Ga$_7$Te$_{10}$ [#155], holes in the valence band
functional: HSE06 hybrid DFT
Seebeck coefficient α for a doping density of 1e+18/cm³ at 900 K: 680 μV K⁻¹
Seebeck coefficient α for a doping density of 1e+19/cm³ at 900 K: 485 μV K⁻¹
Seebeck coefficient α for a doping density of 1e+20/cm³ at 900 K: 286 μV K⁻¹
Seebeck coefficient α for a doping density of 1e+21/cm³ at 900 K: 87 μV K⁻¹

BaTa$_2$O$_3$(PO$_4$)$_2$ [#166], n-type carriers
functional: r2SCAN with spin–orbit coupling
Seebeck coefficient α for a doping density of 1e+18/cm³ at 900 K: -717 μV K⁻¹
Seebeck coefficient α for a doping density of 1e+19/cm³ at 900 K: -520 μV K⁻¹
Seebeck coefficient α for a doping density of 1e+20/cm³ at 900 K: -329 μV K⁻¹
Seebeck coefficient α for a doping density of 1e+21/cm³ at 900 K: -177 μV K⁻¹

K2SrCr2O8 [R-3m], holes
functional: r2SCAN with spin–orbit coupling
Seebeck coefficient α for a doping density of 1e+18/cm³ at 900 K: 823 μV K⁻¹
Seebeck coefficient α for a doping density of 1e+19/cm³ at 900 K: 625 μV K⁻¹
Seebeck coefficient α for a doping density of 1e+20/cm³ at 900 K: 427 μV K⁻¹
Seebeck coefficient α for a doping density of 1e+21/cm³ at 900 K: 234 μV K⁻¹

BaIn$_2$As$_2$ [#10], holes in the valence band
functional: HSE06 with spin–orbit coupling
Seebeck coefficient α for a doping density of 1e+18/cm³ at 900 K: 352 μV K⁻¹
Seebeck coefficient α for a doping density of 1e+19/cm³ at 900 K: 354 μV K⁻¹
Seebeck coefficient α for a doping density of 1e+20/cm³ at 900 K: 173 μV K⁻¹
Seebeck coefficient α for a doping density of 1e+21/cm³ at 900 K: 64 μV K⁻¹

TmCuSn [#194], holes in the valence band
functional: r2SCAN with spin–orbit coupling
remark: The undoped crystal's own electrons and holes change the coefficient by 10 μV/K or more up to 10²¹ per cm³ at 300 K, up to 10²¹ at 600 K and up to 10²¹ at 900 K, and the second set's often at heavier doping and lower temperature too. Those values, of which some even have their sign reversed, hang on the overlap, and on giving electrons and holes the same relaxation time. r2SCAN can close a real gap. In the DFT code and without spin-orbit coupling, HSE06 gives these bands no gap
Seebeck coefficient α for a doping density of 1e+18/cm³ at 900 K: -5 μV K⁻¹
Seebeck coefficient α for a doping density of 1e+19/cm³ at 900 K: -5 μV K⁻¹
Seebeck coefficient α for a doping density of 1e+20/cm³ at 900 K: -5 μV K⁻¹
Seebeck coefficient α for a doping density of 1e+21/cm³ at 900 K: -3 μV K⁻¹

SrSi2-type BaSi$_2$, n-type carriers
functional: HSE06 with spin–orbit coupling
Seebeck coefficient α for a doping density of 1e+18/cm³ at 900 K: 150 μV K⁻¹
Seebeck coefficient α for a doping density of 1e+19/cm³ at 900 K: 109 μV K⁻¹
Seebeck coefficient α for a doping density of 1e+20/cm³ at 900 K: -211 μV K⁻¹
Seebeck coefficient α for a doping density of 1e+21/cm³ at 900 K: -162 μV K⁻¹

IrBiAs [#14], holes in the valence band
functional: r2SCAN with spin–orbit coupling
remark: The undoped crystal's own electrons and holes change the coefficient by 10 μV/K or more up to 10¹⁸ per cm³ at 300 K, up to 10²⁰ at 600 K and up to 10²⁰ at 900 K, and the second set's often at heavier doping and lower temperature too. Those values hang on the gap, and on giving electrons and holes the same relaxation time. r2SCAN usually makes a gap too narrow. HSE06 gives these bands a gap of 0.35 eV
Seebeck coefficient α for a doping density of 1e+18/cm³ at 900 K: 3 μV K⁻¹
Seebeck coefficient α for a doping density of 1e+19/cm³ at 900 K: 27 μV K⁻¹
Seebeck coefficient α for a doping density of 1e+20/cm³ at 900 K: 173 μV K⁻¹
Seebeck coefficient α for a doping density of 1e+21/cm³ at 900 K: 123 μV K⁻¹

Zn$_2$Sn$_2$SbP$_3$ [#5], n-type carriers
functional: HSE06 with spin–orbit coupling
Seebeck coefficient α for a doping density of 1e+18/cm³ at 900 K: -488 μV K⁻¹
Seebeck coefficient α for a doping density of 1e+19/cm³ at 900 K: -311 μV K⁻¹
Seebeck coefficient α for a doping density of 1e+20/cm³ at 900 K: -189 μV K⁻¹

KBiP2S6 [P21], electrons
functional: HSE06 with spin–orbit coupling
Seebeck coefficient α for a doping density of 1e+18/cm³ at 900 K: -719 μV K⁻¹
Seebeck coefficient α for a doping density of 1e+19/cm³ at 900 K: -520 μV K⁻¹
Seebeck coefficient α for a doping density of 1e+20/cm³ at 900 K: -321 μV K⁻¹
Seebeck coefficient α for a doping density of 1e+21/cm³ at 900 K: -116 μV K⁻¹

WTe$_2$ [#187], n-type carriers
functional: r2SCAN with spin–orbit coupling
remark: The undoped crystal's own electrons and holes change the coefficient by 10 μV/K or more up to 10¹⁹ per cm³ at 900 K, and the second set's often at heavier doping and lower temperature too. Those values hang on the gap, and on giving electrons and holes the same relaxation time. r2SCAN usually makes a gap too narrow. HSE06 gives these bands a gap of 0.97 eV
Seebeck coefficient α for a doping density of 1e+18/cm³ at 900 K: -281 μV K⁻¹
Seebeck coefficient α for a doping density of 1e+19/cm³ at 900 K: -510 μV K⁻¹
Seebeck coefficient α for a doping density of 1e+20/cm³ at 900 K: -337 μV K⁻¹
Seebeck coefficient α for a doping density of 1e+21/cm³ at 900 K: -148 μV K⁻¹

Sr$_2$ScNbO$_6$ [#12], n-type carriers
functional: HSE06 with spin–orbit coupling
Seebeck coefficient α for a doping density of 1e+18/cm³ at 900 K: -754 μV K⁻¹
Seebeck coefficient α for a doping density of 1e+19/cm³ at 900 K: -556 μV K⁻¹
Seebeck coefficient α for a doping density of 1e+20/cm³ at 900 K: -361 μV K⁻¹
Seebeck coefficient α for a doping density of 1e+21/cm³ at 900 K: -179 μV K⁻¹

Rb$_2$ScSi$_4$O$_{10}$F [#87], holes in the valence band
functional: r2SCAN with spin–orbit coupling
Seebeck coefficient α for a doping density of 1e+18/cm³ at 900 K: 778 μV K⁻¹
Seebeck coefficient α for a doping density of 1e+19/cm³ at 900 K: 579 μV K⁻¹
Seebeck coefficient α for a doping density of 1e+20/cm³ at 900 K: 380 μV K⁻¹
Seebeck coefficient α for a doping density of 1e+21/cm³ at 900 K: 180 μV K⁻¹

RbKS [#62], holes in the valence band
functional: HSE06 with spin–orbit coupling
Seebeck coefficient α for a doping density of 1e+18/cm³ at 900 K: 865 μV K⁻¹
Seebeck coefficient α for a doping density of 1e+19/cm³ at 900 K: 667 μV K⁻¹
Seebeck coefficient α for a doping density of 1e+20/cm³ at 900 K: 469 μV K⁻¹
Seebeck coefficient α for a doping density of 1e+21/cm³ at 900 K: 275 μV K⁻¹

TiSnF6 [C2/c], holes
functional: r2SCAN with spin–orbit coupling
Seebeck coefficient α for a doping density of 1e+18/cm³ at 900 K: 770 μV K⁻¹
Seebeck coefficient α for a doping density of 1e+19/cm³ at 900 K: 571 μV K⁻¹
Seebeck coefficient α for a doping density of 1e+20/cm³ at 900 K: 373 μV K⁻¹
Seebeck coefficient α for a doping density of 1e+21/cm³ at 900 K: 179 μV K⁻¹

K$_5$AuP$_2$ [#194], n-type carriers
functional: r2SCAN with spin–orbit coupling
remark: The undoped crystal's own electrons and holes change the coefficient by 10 μV/K or more up to 10¹⁸ per cm³ at 900 K, and the second set's often at heavier doping and lower temperature too. Those values hang on the gap, and on giving electrons and holes the same relaxation time. r2SCAN usually makes a gap too narrow. HSE06 gives these bands a gap of 1.23 eV
Seebeck coefficient α for a doping density of 1e+18/cm³ at 900 K: -450 μV K⁻¹
Seebeck coefficient α for a doping density of 1e+19/cm³ at 900 K: -317 μV K⁻¹
Seebeck coefficient α for a doping density of 1e+20/cm³ at 900 K: -148 μV K⁻¹

LiGe [#88], n-type carriers
functional: HSE06 with spin–orbit coupling
Seebeck coefficient α for a doping density of 1e+18/cm³ at 900 K: -1 μV K⁻¹
Seebeck coefficient α for a doping density of 1e+19/cm³ at 900 K: -3 μV K⁻¹
Seebeck coefficient α for a doping density of 1e+20/cm³ at 900 K: -26 μV K⁻¹
Seebeck coefficient α for a doping density of 1e+21/cm³ at 900 K: -88 μV K⁻¹

TmH3 [P-3c1], holes
functional: HSE06 hybrid DFT
Seebeck coefficient α for a doping density of 1e+18/cm³ at 900 K: 26 μV K⁻¹
Seebeck coefficient α for a doping density of 1e+19/cm³ at 900 K: 93 μV K⁻¹
Seebeck coefficient α for a doping density of 1e+20/cm³ at 900 K: 122 μV K⁻¹

HfSeS [P3m1], holes
functional: HSE06 with spin–orbit coupling
Seebeck coefficient α for a doping density of 1e+18/cm³ at 900 K: 609 μV K⁻¹
Seebeck coefficient α for a doping density of 1e+19/cm³ at 900 K: 417 μV K⁻¹
Seebeck coefficient α for a doping density of 1e+20/cm³ at 900 K: 235 μV K⁻¹
Seebeck coefficient α for a doping density of 1e+21/cm³ at 900 K: 101 μV K⁻¹

SrNb$_2$O$_6$ [#12], holes in the valence band
functional: HSE06 with spin–orbit coupling
Seebeck coefficient α for a doping density of 1e+18/cm³ at 900 K: 866 μV K⁻¹
Seebeck coefficient α for a doping density of 1e+19/cm³ at 900 K: 667 μV K⁻¹
Seebeck coefficient α for a doping density of 1e+20/cm³ at 900 K: 469 μV K⁻¹
Seebeck coefficient α for a doping density of 1e+21/cm³ at 900 K: 273 μV K⁻¹

BaSrHfSnO$_6$ [#216], n-type carriers
functional: HSE06 with spin–orbit coupling
Seebeck coefficient α for a doping density of 1e+18/cm³ at 900 K: -507 μV K⁻¹
Seebeck coefficient α for a doping density of 1e+19/cm³ at 900 K: -311 μV K⁻¹
Seebeck coefficient α for a doping density of 1e+20/cm³ at 900 K: -140 μV K⁻¹

PtGeSe [Pca21], electrons
functional: HSE06 with spin–orbit coupling
Seebeck coefficient α for a doping density of 1e+18/cm³ at 900 K: -483 μV K⁻¹
Seebeck coefficient α for a doping density of 1e+19/cm³ at 900 K: -365 μV K⁻¹
Seebeck coefficient α for a doping density of 1e+20/cm³ at 900 K: -193 μV K⁻¹
Seebeck coefficient α for a doping density of 1e+21/cm³ at 900 K: -88 μV K⁻¹

SeS$_2$ [#1], holes in the valence band
functional: r2SCAN with spin–orbit coupling
Seebeck coefficient α for a doping density of 1e+18/cm³ at 900 K: 762 μV K⁻¹
Seebeck coefficient α for a doping density of 1e+19/cm³ at 900 K: 564 μV K⁻¹
Seebeck coefficient α for a doping density of 1e+20/cm³ at 900 K: 366 μV K⁻¹
Seebeck coefficient α for a doping density of 1e+21/cm³ at 900 K: 178 μV K⁻¹

AlTa$_3$(PO$_4$)$_6$ [#146], holes in the valence band
functional: HSE06 with spin–orbit coupling
remark: The holes are so heavy that they may hop rather than move in bands, which the calculation assumes
Seebeck coefficient α for a doping density of 1e+18/cm³ at 900 K: 814 μV K⁻¹
Seebeck coefficient α for a doping density of 1e+19/cm³ at 900 K: 616 μV K⁻¹
Seebeck coefficient α for a doping density of 1e+20/cm³ at 900 K: 417 μV K⁻¹
Seebeck coefficient α for a doping density of 1e+21/cm³ at 900 K: 218 μV K⁻¹

La$_3$Zn$_3$Ge$_2$SbO$_{14}$ [#150], holes in the valence band
functional: HSE06 with spin–orbit coupling
remark: The holes are so heavy that they may hop rather than move in bands, which the calculation assumes
Seebeck coefficient α for a doping density of 1e+18/cm³ at 900 K: 845 μV K⁻¹
Seebeck coefficient α for a doping density of 1e+19/cm³ at 900 K: 646 μV K⁻¹
Seebeck coefficient α for a doping density of 1e+20/cm³ at 900 K: 448 μV K⁻¹
Seebeck coefficient α for a doping density of 1e+21/cm³ at 900 K: 248 μV K⁻¹

NaDyS2 [R-3m], electrons
functional: r2SCAN with spin–orbit coupling
Seebeck coefficient α for a doping density of 1e+18/cm³ at 900 K: -680 μV K⁻¹
Seebeck coefficient α for a doping density of 1e+19/cm³ at 900 K: -482 μV K⁻¹
Seebeck coefficient α for a doping density of 1e+20/cm³ at 900 K: -287 μV K⁻¹
Seebeck coefficient α for a doping density of 1e+21/cm³ at 900 K: -119 μV K⁻¹

Rb$_2$CaH$_4$ [#139], holes in the valence band
functional: r2SCAN with spin–orbit coupling
Seebeck coefficient α for a doping density of 1e+18/cm³ at 900 K: 812 μV K⁻¹
Seebeck coefficient α for a doping density of 1e+19/cm³ at 900 K: 614 μV K⁻¹
Seebeck coefficient α for a doping density of 1e+20/cm³ at 900 K: 415 μV K⁻¹
Seebeck coefficient α for a doping density of 1e+21/cm³ at 900 K: 218 μV K⁻¹

Cu$_3$AsO$_4$ [#121], holes in the valence band
functional: r2SCAN with spin–orbit coupling
remark: The undoped crystal's own electrons and holes change the coefficient by 10 μV/K or more up to 10²¹ per cm³ at 300 K, up to 10²¹ at 600 K and up to 10²¹ at 900 K, and the second set's often at heavier doping and lower temperature too. Those values, of which some even have their sign reversed, hang on the overlap, and on giving electrons and holes the same relaxation time. r2SCAN can close a real gap. HSE06 gives these bands a gap of 0.39 eV
Seebeck coefficient α for a doping density of 1e+18/cm³ at 900 K: -66 μV K⁻¹
Seebeck coefficient α for a doping density of 1e+19/cm³ at 900 K: -66 μV K⁻¹
Seebeck coefficient α for a doping density of 1e+20/cm³ at 900 K: -65 μV K⁻¹
Seebeck coefficient α for a doping density of 1e+21/cm³ at 900 K: -60 μV K⁻¹

Zn2SnO4 [Cmmm], holes
functional: HSE06 with spin–orbit coupling
Seebeck coefficient α for a doping density of 1e+18/cm³ at 900 K: 837 μV K⁻¹
Seebeck coefficient α for a doping density of 1e+19/cm³ at 900 K: 638 μV K⁻¹
Seebeck coefficient α for a doping density of 1e+20/cm³ at 900 K: 440 μV K⁻¹
Seebeck coefficient α for a doping density of 1e+21/cm³ at 900 K: 240 μV K⁻¹

AgAlSnTe$_4$ [#82], n-type carriers
functional: r2SCAN with spin–orbit coupling
remark: The undoped crystal's own electrons and holes change the coefficient by 10 μV/K or more up to 10¹⁹ per cm³ at 900 K, and the second set's often at heavier doping and lower temperature too. Those values hang on the gap, and on giving electrons and holes the same relaxation time. r2SCAN usually makes a gap too narrow. HSE06 gives these bands a gap of 0.96 eV
Seebeck coefficient α for a doping density of 1e+18/cm³ at 900 K: -214 μV K⁻¹
Seebeck coefficient α for a doping density of 1e+19/cm³ at 900 K: -338 μV K⁻¹
Seebeck coefficient α for a doping density of 1e+20/cm³ at 900 K: -180 μV K⁻¹
Seebeck coefficient α for a doping density of 1e+21/cm³ at 900 K: -90 μV K⁻¹

Y$_4$N$_2$SeS$_2$ [#12], holes in the valence band
functional: r2SCAN with spin–orbit coupling
Seebeck coefficient α for a doping density of 1e+18/cm³ at 900 K: 644 μV K⁻¹
Seebeck coefficient α for a doping density of 1e+19/cm³ at 900 K: 447 μV K⁻¹
Seebeck coefficient α for a doping density of 1e+20/cm³ at 900 K: 253 μV K⁻¹
Seebeck coefficient α for a doping density of 1e+21/cm³ at 900 K: 84 μV K⁻¹

La2GeI2 [P-3m1], electrons
functional: r2SCAN with spin–orbit coupling
remark: The undoped crystal's own electrons and holes change the coefficient by 10 μV/K or more up to 10¹⁹ per cm³ at 600 K and up to 10²⁰ at 900 K, and the second set's often at heavier doping and lower temperature too. Those values hang on the gap, and on giving electrons and holes the same relaxation time. r2SCAN usually makes a gap too narrow. HSE06 gives these bands a gap of 0.55 eV
Seebeck coefficient α for a doping density of 1e+18/cm³ at 900 K: -219 μV K⁻¹
Seebeck coefficient α for a doping density of 1e+19/cm³ at 900 K: -261 μV K⁻¹
Seebeck coefficient α for a doping density of 1e+20/cm³ at 900 K: -264 μV K⁻¹
Seebeck coefficient α for a doping density of 1e+21/cm³ at 900 K: -99 μV K⁻¹

CdZn$_2$S$_3$ [#9], holes in the valence band
functional: r2SCAN with spin–orbit coupling
Seebeck coefficient α for a doping density of 1e+18/cm³ at 900 K: 742 μV K⁻¹
Seebeck coefficient α for a doping density of 1e+19/cm³ at 900 K: 544 μV K⁻¹
Seebeck coefficient α for a doping density of 1e+20/cm³ at 900 K: 347 μV K⁻¹
Seebeck coefficient α for a doping density of 1e+21/cm³ at 900 K: 160 μV K⁻¹